First-principles data

BiSSbTe<sub>2</sub> [#10]; HSE06+D3(BJ); Bi<sub>2</sub>Te<sub>2</sub>S–Sb<sub>2</sub>Te<sub>2</sub>S mixing energy (R-3m endmembers as reference): 2.738 meV per atom